silicon disulfide [P2$_{1}$/c] | r2SCAN+rVV10 | bulk modulus: 19 GPa